First-principles data

Calculations on orthorhombic BaLi6Pd [Imm2] with r²SCAN yield a density of 2.38 g/cm3, an energy relative to competing phases of 37 meV/atom, an atomisation energy per atom of 2.06 eV per atom and a D(EF) of 0.40 per eV per atom.